[DD-r2SCAN] IGZO (space group P2/m, no. 10), vacancy on the Ga sublattice complexed with antisite Zn on the Ga sublattice (V_{Ga}–Zn_{Ga}), ordered-cation model, N↑ − N↓ equivalent to 3 μB at q = +1 and 2 μB at q = 0, q = +1 not in its lowest-energy configuration but a metastable one (remark: the same atoms are lower as another defect): E(+/0) - E_VBM = 1.05 eV, E_CBM - E(+/0) = 3.04 eV
[dielectric-dependent range-separated hybrid r2SCAN] adatom of Zr on free-standing monolayer ZrNCl (β) (remark: a shallow level, mostly set by the cell's size; depends on the cell's size; the same atoms are lower as another defect; such values missed their lab check): E(+/0) - E_VBM = 3.11 eV, E_CBM - E(+/0) = 0.77 eV, absolute (+1/0) transition level (vacuum level = 0) = -4.86 eV
[HISS] ferroelectric orthorhombic hafnium dioxide, C-for-O substitution (C_{O}), at the O site with 4 Hf neighbors (average distance 2.18 Å), spin moment 1 μB in the -1 charge state and 0 μB in the -2 charge state (remark: this method missed its lab check): E(-/2-) - E_VBM = 3.81 eV, E_CBM - E(-/2-) = 3.16 eV
[HSE06] w-aluminum nitride, interstitial H atom complexed with a Sc-for-Al substitution (Hᵢ–Sc_{Al}), net spin moment: 0 μB for charge +1, 1 μB for charge 0, metastable defect configuration for charge 0 (remark: one charge is never the lowest (negative U)): E(+/0) - E_VBM = 4.81 eV, E_CBM - E(+/0) = 0.78 eV